Simulation summary

Experimentally, Tl (P63/mmc) has a work function of 3.84 eV (contact potential difference). WC gives the (11-20) hcp thallium surface (6.9 Å thick layer) a work function φ of 3.75 eV. r2SCAN+rVV10 predicts that Bi4Sb2STe8 in No. 12 has a cell length a of 20.87 Å, a b of 4.306 Å, a cell parameter along the c axis of 14.35 Å, a density ρ of 7.096 g/cm3, a mean NN distance of 3.028 Å and an angle between the a and c axes of the conventional cell of 129.3 °. PET-OMat-S (machine-learned potential) gives ZrTa2C3 in No. 164 an atomic volume of 11.8 Å^3/atom. DFT-PBE gives LiPd2Cu in No. 225 a theoretical Eg of 0.00 eV.